Computed values

Task: estimate the r2SCAN meta-GGA result for an O atom (bonded to 1 Ga and 2 Zn; 3.28 Å from the defect) at an O vacancy with one H 3.5 Å away (charge -1; as H on metal; the missing O was bonded to 1 In and 3 Zn; the metals nearest to the vacant site are In at 1.6 Å, In at 1.8 Å, Zn at 2.0 Å, Zn at 3.6 Å and In at 3.9 Å) in a-InGaZnO$_4$ (cooling rate 270 K/ps) (remark: not checked against measurements; a learned potential made the glass; metals trap two of the electrons, and in HSE06 such forms are almost never as stable as charge +1; includes a lasting rearrangement of the glass; without the cell's charged background, about 0.2 eV higher per unit of positive charge; with the core hole its sign may differ).
Answer: initial-state O 1s binding energy relative to the average for oxygen in the defect-free film -0.19 eV and initial-state contribution to the O 1s binding energy shift, referenced to the same atom with no defect present -0.06 eV

Task: estimate the r2SCAN meta-GGA result for a near-interface Si DB (three Si back bonds) with extra O in Si$_2$N$_2$O/Si(001) (1.0 Å into the Si from interface 2) (remark: one site in one model; the site was built around H, so may be tight; a lower structure may be missing; the passivant also bonds to other atoms; not checked against measurements).
Answer: energy of the passivation reaction with respect to free O$_2$ molecules, for a Fermi level at the center of the Si bandgap (negative values exothermic) -3.90 eV and ΔE$_{pass}$ for H$_2$O → H$_2$ passivation (exothermic < 0), E$_F$ at midgap of Si -1.42 eV

Task: estimate the G0W0@ωB97X-D3(BJ)//ωB97X-D3(BJ) result for gaseous GeF2(NH2)2 (name: diaminodifluorogermane).
Answer: negative of the energy of occupied level 7 relative to vacuum, counted from the highest, degenerate levels grouped 16.1 eV, negative of the energy of occupied level 8 relative to vacuum, counted from the highest, degenerate levels grouped 16.1 eV, negative of the energy of occupied level 9 relative to vacuum, counted from the highest, degenerate levels grouped 17.7 eV and negative of the energy of occupied level 10 relative to vacuum, counted from the highest, degenerate levels grouped 19.4 eV

Q: What does harmonic transition-state theory on r²SCAN+rVV10//rev-vdW-DF2 give for the reaction Ru(cymene)(tmm)* → Ru(CH2C(CH)CH2)(cymene)* + H* on Ru(0001) precovered with 7.5 NH per nm² (1.59 nm² cell, cymene: p-cymene, tmm: trimethylenemethane) (remark: the same calculation in rev-vdW-DF2 missed its lab check on clean surfaces' barriers; the layer has a lower arrangement that the search missed; any barrier to entering the layer is left out; may be too fast, as any rise to the separated fragments isn't counted)?
A: The log10(reaction probability per collision from the gas) at 300 °C, site blocking by the layer ignored is -1.2.

Task: estimate the r2SCAN meta-GGA result for the 12 In atoms in a-InGaZnO (In:Ga:Zn = 1:4:1) (defect-free, quenched sample 8) (remark: not checked against measurements; a learned potential made the glass).
Answer: initial-state In 1s core-electron binding energy (CEBE) relative to the mean of all In atoms, averaged across the 3 with bonds to 5 O -0.12 eV and initial-state In 1s core-electron binding energy (CEBE) relative to the mean of all In atoms, averaged across the 7 with bonds to 6 O -0.07 eV

Task: estimate the DFT (PBEsol) result for Cd1 S1 in P6$_3$mc (wurtzite structure, in tension along [2-1-10], other stresses relaxed) (remark: not checked against measurements).
Answer: nominal tensile strain at the stress maximum 20 %

Task: estimate the rev-vdW-DF2 result for a bilayer of GaSe-type Ga2SeTe (Se-Ga-Ga-Te from the bottom) on ZrSe2 midway between AbC AccA and AbC BaaB stacking (sites lettered from the bottom, anions in capitals, strained to a common lattice) (remark: not checked against measurements; rough, as the gap is nearly or fully closed).
Answer: out-of-plane potential difference (top minus bottom, in vacuum) 391.3 mV

Task: estimate the ωB97M-V/SMD//B3LYP-D4 result for aqueous Si–N hydrolysis of the Si(OH)$_3$-NHSi(NH$_2$)$_3$ cluster model of SiN_x with water as the attacking species (3 further explicit waters, in pure water, associative path) (remark: this method missed its lab check; ωB97M-V's Si-N barriers are far below those from measured etch rates).
Answer: in vacuo electronic energy contribution to the free energy of activation at 25 °C 49.6 kJ mol⁻¹, solvation contribution to the Gibbs free energy of activation (implicit solvent, 25 °C) -19.3 kJ mol⁻¹, zero-point correction to the Gibbs free energy barrier at 25 °C 2.5 kJ mol⁻¹, thermal contribution to the activation enthalpy (excluding zero-point energy) at 25 °C -1.9 kJ mol⁻¹ and entropic barrier −TΔS‡ at 25 °C 48.2 kJ mol⁻¹

Q: What does r²SCAN+rVV10 give for one Se atom on free-standing monolayer h-BN with a Stone–Wales defect (the relaxed defect's two sides differ, and one is called the upper, at the transition state for passing through) (remark: bonds of the sheet break open; new bonds form within the sheet; the atom heals the defect)?
A: The guest height above the sheet's central plane is 0.07 Å, the Bader effective charge of Se is -1.23 e, the magnetic moment in the PAW sphere of Se is 0.00 μB, the minimum guest-to-sheet selenium–boron distance r$_{min}$ is 1.81 Å, the largest sheet-atom displacement is 2.33 Å and the energy cost of deforming the sheet is 5.79 eV.

Task: estimate the RPBE//r²SCAN+rVV10 result for the reaction SiHCl* → SiH* + Cl* (decomposition of an adsorbed fragment; the group's Cl moves to a surface Ge atom that is three or more bonds from its site) bridging neighbouring atoms of two dimers in one row (Ge and Ge) on otherwise bare Si(001)-2×1 with a single-atomic-layer Ge termination (2.36 nm² cell) (remark: r2SCAN+rVV10 missed its lab check on barriers; the reference surface relaxed to a lower form).
Answer: activation energy 1.00 eV

Q: What does harmonic transition-state theory on r²SCAN+rVV10//rev-vdW-DF2 give for the reaction Ir(cod)(Cp)* + O* → Ir(cyclo[CCHCHCHCH])(cod)* + OH* on Ir(100) (cod: 1,5-cyclooctadiene) (remark: the same calculation in rev-vdW-DF2 missed its lab check on barriers; a lower minimum lies just before the saddle)?
A: The 200 °C forward rate constant per site at unit coverages, log10(k/s⁻¹) is 9.3, the 300 °C forward rate constant per site at unit coverages, log10(k/s⁻¹) is 9.9 and the 400 °C forward rate constant per site at unit coverages, log10(k/s⁻¹) is 10.2.

Q: What does rev-vdW-DF2 give for the reaction Al(C2H5)(acac)* → Al(acac)* + C2H5* on Al-terminated NiAl(100) (acac: acetylacetonate) (remark: this method missed its lab check; the barrier may be far too high, as the top wasn't joined to the reactant; no saddle, as the path falls straight to the products)?
A: The maximum energy along the proposed reaction path, relative to the adsorbed reactant is 1.05 eV.

Q: What does G0W0@ωB97X-D3(BJ)//ωB97X-D3(BJ) give for gaseous Ge(O)Me (name: methyloxogermanium) (remark: not checked against measurements)?
A: The negative of the energy of occupied level 1 relative to vacuum, counted from the highest, degenerate levels grouped is 9.1 eV, the negative of the energy of occupied level 2 relative to vacuum, counted from the highest, degenerate levels grouped is 10.3 eV, the negative of the energy of occupied level 3 relative to vacuum, counted from the highest, degenerate levels grouped is 10.7 eV, the negative of the energy of occupied level 4 relative to vacuum, counted from the highest, degenerate levels grouped is 11.1 eV, the negative of the energy of occupied level 5 relative to vacuum, counted from the highest, degenerate levels grouped is 11.4 eV and the negative of the energy of occupied level 6 relative to vacuum, counted from the highest, degenerate levels grouped is 12.4 eV.

Task: estimate the r²SCAN-D4//ωB97X-D3(BJ) result for the gas-phase protolysis Hf(N(CH3)2)4 + H2O2 → Hf(N(CH3)2)3(OOH) + HN(CH3)2 (remark: the same calculation in ωB97M-V missed its lab check on transition metals' reaction enthalpies).
Answer: reaction enthalpy ΔH$_r$ (298 K) -85.4 kJ mol⁻¹

Task: estimate the binary-encounter-Bethe (BEB) theory on G0W0 levels//ωB97X-D3(BJ) result for gaseous BOBr (name: bromooxoboron) (remark: not checked against measurements).
Answer: total ionization cross section at an incident electron energy of 200 eV 5.21 Å², total ionization cross section at an incident electron energy of 500 eV 3.09 Å² and total ionization cross section at an incident electron energy of 1000 eV 1.88 Å²

Task: estimate the HSE06 hybrid DFT result for interstitial O near the interface of monoclinic HfO2(001) on amorphous SiO2 (0.3 Å into the monoclinic HfO2 from interface 2, bonded to 2 Si at charge +2, bonded to 2 Si at charge -2) (remark: one site in one model; a metastable level; the defect moves or rebonds away from this site; this method missed its lab check; includes rebonding).
Answer: vertical trap level, charge -1 to -2, above the monoclinic HfO$_2$ valence band edge 4.21 eV, reorganization energy in the final charge state, q = -1 → -2 2.07 eV, vertical trap level, charge -2 to -1, above the monoclinic HfO$_2$ valence band edge 0.66 eV, reorganization energy in the final charge state, q = -2 → -1 1.49 eV and configuration coordinate displacement ΔQ for the -1/-2 transition 6.8 amu^½ Å

Task: estimate the HSE06 hybrid DFT result for the (Mg$_\text{Hf}$–C$_\text{O}$) defect complex in Hf1 O2 in Pca2$_1$ (charge +1, spin 1/2, on the O site with 3 Hf at a mean 2.10 Å, about C1 symmetry, nucleus: Hf with 6 O at 2.10 to 2.26 Å and 1 C at 2.26 Å, 2.26 Å from the atom with the most spin) (remark: the electron may be partly the host's own).
Answer: spin-up minus spin-down electron count in the atom's Voronoi cell 0.057 electrons, spin-up minus spin-down p occupation in the atom's PAW sphere 0.002 electrons and N$_d$↑ − N$_d$↓ in the atom's PAW sphere 0.055 electrons

Task: estimate the r²SCAN on r²SCAN+rVV10 geometries result for a surface O atom (bonded to H and 3 La, and to Hf of the adsorbate; donating an H bond to N; 0.2 Å below the adsorbate-free surface's top heavy atom) beside the adsorbed product of the step O-Hf(NEtMe)3* + H2O → O-Hf(NEtMe)2(OH)* + HNEtMe (earlier: Hf(NEtMe)4 binds at O-H and loses NEtMe as HNEtMe) on hydroxylated hexagonal La2O3(0001), with 10.0 OH per nm² (coverage 0.83 per nm²) (remark: one of several forms of this termination; the surface is metastable, as it has a lower form; the product may have lower forms; a little less sure, as it converged slowly).
Answer: Bader charge on core-ionised O, counting the hole's positive charge -0.88 e

Task: estimate the r²SCAN+rVV10 result for Zr(NEtMe)4 adsorbed on 4H-SiC(0001), with one H on each top Si atom (coverage 0.64 per nm², intact).
Answer: surface preparation energy (distortion to the adsorption geometry) 0.00 eV, ΔE$_{def}$ of the adsorbate 0.01 eV, interaction energy between the deformed adsorbate and the deformed surface -0.61 eV and non-local dispersion part of the adsorption energy -0.54 eV

Q: What does transition-state theory on r²SCAN+rVV10 with PBEsol's prefactor give for a single Zr adatom at a B step (with a triangular microfacet) of Pd(111) (remark: this method missed its lab check on barriers; the adatom is metastable, as it's lower once it enters or rearranges the surface; the program warned about an electronic state; the slab's magnetism may be an artefact; the prefactor is assumed, and may be tenfold off; only a scale, as the barrier is under 3 kT)?
A: The per-path rate constant for interlayer exchange down the step at 25 °C is 1.7e+12 s⁻¹, the per-path rate constant for interlayer exchange down the step at 100 °C is 1.9e+12 s⁻¹, the per-path rate constant for interlayer exchange down the step at 250 °C is 2.1e+12 s⁻¹ and the per-path rate constant for interlayer exchange down the step at 400 °C is 2.3e+12 s⁻¹.

Q: What does r2SCAN meta-GGA give for Hf_Sn-doped Zn$_2$SnO$_4$ (P$_{4122}$) at 12.5% site fraction, 1.5×10²¹ Hf/cm³ (periodic array of neutral dopants, at the undoped r2SCAN lattice, site symmetry 2) (remark: not checked against measurements)?
A: The ⟨d$_{NN}$⟩ around Hf is 2.084 Å, the shortest Hf nearest-neighbor distance is 2.009 Å, the d$_{max}$(Hf–NN) is 2.161 Å, the distance of Hf from the ideal lattice position is 0.07 Å and the average distance from the original host atom to its nearest neighbors before substitution is 2.076 Å.

Q: What does HSE06-D3(BJ)//r²SCAN+rVV10 give for the reaction Sn-O-H* + SiMe3(NMe2) → Sn-O-SiMe3* + HNMe2 (next cycle's ligand exchange; following O-H* + SnCl4 → O-SnCl3* + HCl and then O-SnCl3* + H2O → O-SnCl2(OH)* + HCl and then O-SnCl2(OH)* + H2O → O-SnCl(OH)2* + HCl and then O-SnCl(OH)2* + H2O → O-Sn(OH)3* + HCl; the grafted Sn is bonded to one O and one OH of the surface) on α-cristobalite SiO2(101) with 4.9 single silanols per nm² (1.63 nm² cell) (remark: r2SCAN+rVV10 missed its lab check on barriers; a barrierless path may exist; a higher saddle may lie on the way; the reference surface relaxed to a lower form; the saddle covers only a later part of the step; the starting fragment isn't quite the equation's)?
A: The E$_{TS}$ − E$_{IS}$ (activation barrier from the start of the path) is 0.71 eV and the transition state energy E$_{TS}$ referenced to the non-interacting reactants is -0.37 eV.

Q: What does LAK on r²SCAN geometries give for an O atom (bonded to 2 In and 2 Ga at 1.96 to 2.20 Å) in amorphous InGaO_x (In/Ga = 3/1) (defect-free, quenched sample 8) (remark: such values missed their lab check; a learned potential made the glass)?
A: The ¹⁷O QCC (C_Q) is 2.67 MHz.

Task: estimate the r²SCAN+rVV10 result for a tetragonal P42/nmc Hf$_{0.5}$Zr$_{0.5}$O$_2$ (100) film sandwiched between Ru(0001) electrodes under short-circuit conditions (8 cation planes thick, ordered alloy, clamped to the polar phase's lattice, pseudocubic indices, fourfold axis in the plane along the polar phase's long axis, hcp Ru strained to fit the film, abrupt single-domain model, planes counted from an interface, mean of both sides) (remark: not checked against measurements; the electrode is strained by up to 5.9%).
Answer: DOS(E$_F$) of cation plane 1 0.11 per eV per cation, DOS(E$_F$) of cation plane 2 0.0053 per eV per cation, DOS(E$_F$) of cation plane 3 0.00044 per eV per cation and DOS(E$_F$) of cation plane 4 3.7e-05 per eV per cation

Task: estimate the r²SCAN-D4/SMD//B3LYP-D4 result for the aqueous cleavage of the Si-O bond of Si(CH3)2(OH)-OSiH3 (a cluster model of a low-k organosilicate) by H3PO4 with H3O⁺ (3 further explicit waters, etchant at 1 mol/L, its parts already together, direct path with no adduct) (remark: this method missed its lab check; the change with temperature is unreliable).
Answer: per-bond log10 TST rate (rate in s⁻¹) for 1 M preassociated etchant at T = 80 °C -1.5 and per-bond log10 TST rate (rate in s⁻¹) for 1 M preassociated etchant at T = 160 °C -0.9

Q: What does r²SCAN+rVV10 give for the removal of one surface atom as GaBr3(g) on Br-substituted GaN(0001) (8.6 OH replaced per nm², top Ga initially 75% OH-capped and 25% H$_2$O-capped) (1.05 nm² cell) (remark: not checked against measurements; a rebuilt layer, which a real surface needn't reach; an upper bound; the polar slab has an unscreened field; the starting surface has a lower form)?
A: The lowest removal energy found among the sites, with any ligands supplied by the surface is 3.41 eV.

Task: estimate the HSE06 hybrid DFT result for near-interface H interstitial in HfO$_2$/Ge(001) (0.2 Å into the amorphous HfO2 from interface 1, the upper (001) face of Ge against HfO2, bonded to 1 O at charge +1, bonded to 1 O at charge -1) (remark: one site in one model; includes a wider rearrangement of the stack; the H stays a proton, with its electrons on the stack's own atoms; its depth differs with its charge; this method missed its lab check; includes rebonding).
Answer: configuration coordinate displacement ΔQ for the +1/-1 transition 32.6 amu^½ Å

Q: What does PBEsol on HSE06 geometries give for the (V$_\text{Si}$–V$_\text{O}$) defect complex in zircon-type ZrSiO$_4$ (charge -1, spin 1/2, about C1 symmetry, nucleus: Si with 4 O at 1.62 to 1.63 Å, 5.49 Å from the atom with the most spin) (remark: this charge is never the stable one; the isotropic part lacks core polarization)?
A: The ²⁹Si Fermi contact term is -0.94 MHz and the ²⁹Si anisotropic hyperfine parameter b (with A∥ = a + 2b) is -0.24 MHz.

Q: What does HISS give for nitrogen vacancy near the Si$_3$N$_4$/Si(111) interface (5.4 Å into the amorphous Si3N4 from interface 1, at a site bonded to 3 Si) (remark: one site in one model; a metastable level in HSE06; the defect moves or rebonds away from this site; the same calculation in HSE06 missed its lab check)?
A: The Fermi energy relative to the Si VBM at which charge states 0 and -1 are equally stable is 0.14 eV.

Task: estimate the ωB97M-V/SMD//B3LYP-D4 result for HF + HCl attack on the Si-O bond of the borosilicate glass cluster Si(OH)$_3$-OB(OH)$_2$, aqueous phase (3 further explicit waters, etchant at 1 mol/L, its parts already together, an alternative to the lowest path found, associative path) (remark: this method missed its lab check).
Answer: largest free energy barrier at 25 °C measured from the reactants or any preceding minimum 51.5 kJ mol⁻¹

Q: What does harmonic transition-state theory on r²SCAN+rVV10//rev-vdW-DF2 give for MoBr$_4$* + Si* → MoBr$_3$* + SiBr* at the Si-terminated (10-11) facet of hexagonal MoSi$_2$ (remark: the same calculation in rev-vdW-DF2 missed its lab check on barriers; the surface itself rearranges; a much lower path may exist; further bonds break past the saddle)?
A: The 200 °C forward rate constant per site at unit coverages, log10(k/s⁻¹) is -6.2, the 300 °C forward rate constant per site at unit coverages, log10(k/s⁻¹) is -2.8, the 400 °C forward rate constant per site at unit coverages, log10(k/s⁻¹) is -0.5 and the base-10 logarithm of the per-site reverse rate constant in s⁻¹ at 300 °C and unit coverages is -5.1.

Q: What does r²SCAN+rVV10 give for the K$_\text{i}$ defect in orthorhombic Sb$_2$Se$_3$ (remark: this charge state isn't settled)?
A: The Bader charge of the K atom in charge state -1 is 0.73 e.